- Ca3Ta2Si [P4/nmm]: r2SCAN shear modulus 28 GPa, Young's modulus 72 GPa